Calculations on the tetragonal BiOF(001)/monoclinic BiVO4(010) interface with r2SCAN+rVV10 yield a work of separation of 0.624 J/m², a shortest distance across of 2.75 Å and an interface dipole of -0.496 eV.

With r2SCAN+rVV10 with HSE06 band edges, we obtain for tetragonal BaTe3(100) deposited on cubic GaAs(110), coincidence cell 4 a valence offset (film less substrate) of -0.560 eV and a conduction offset (film less substrate) of -0.484 eV.

Calculations on the Ni16MgLa2 (01-11) surface (space group R3m) with r2SCAN yield a surface energy of 1.87 J/m².

With r2SCAN+rVV10, we obtain for P4/mmm TiAlN2(001) [rock salt (100)] on R-3m LiCoO2(10-14) a shortest distance across of 1.94 Å and an interface dipole of -1.65 eV.

With r2SCAN+rVV10, we obtain for the orthorhombic Ta3N5(001)/rhombohedral RbLuS2(0001) interface a work of separation of 0.259 J/m², a shortest distance across of 3.17 Å and an interface dipole of 1.51 eV.

With HSE06 + SOC, we obtain for the In0.1875Ga0.8125As0.1875P0.8125/Al0.25Ga0.75P0.5Sb0.5 heterojunction, strained to GaAs (001) an electron barrier from the first layer into the second of 0.00360 eV, a hole barrier from the first layer into the second of -0.597 eV, a calculated first layer's gap of 1.87 eV and a calculated second layer's gap of 1.27 eV.

Calculations on La (space group Im-3m) with r2SCAN+rVV10 yield a calculated band gap of 0.00 eV. Experiment gives it a band gap of 0 eV (γ, metallic, no gap).

Calculations on the β-Al0.25Ga1.75O3/β-In0.25Ga1.75O3 heterojunction, strained to β-Ga2O3 (−201) with a dielectric-dependent hybrid + SOC yield an electron barrier from the first layer into the second of -0.208 eV, a calculated first layer's gap of 5.25 eV and a calculated second layer's gap of 4.87 eV.

With r2SCAN+rVV10 with HSE06 band edges, we obtain for P63/mmc MgMoN2(10-12) on R3m BaTiO3(11-20) a valence offset (film less substrate) of 3.35 eV and a conduction offset (film less substrate) of 0.964 eV.

Calculations on Pa-3 MgSe2(100) on F-43m GaN(100) with r2SCAN+rVV10 yield a work of separation of 2.59 J/m², a shortest distance across of 2.06 Å and an interface dipole of -1.61 eV.

With r2SCAN+rVV10, we obtain for Sn(100) on NaCl(001) a spacing of 3.66 Å.

With r2SCAN+rVV10, we obtain for RuAl(110) on Al-terminated LiAlO2(101) a spacing of 1.57 Å.